compound	space group	case	theory	result
In2AlAs3	P3m1	-	SevenNet-l3i5 (machine-learned potential)	heat of formation -0.30 eV per atom
(100)-oriented ordered ZnSe0.8Te0.2 surface	I-4m2	6.1 Å thick	BLYP+D3(BJ)	EA 3.23 eV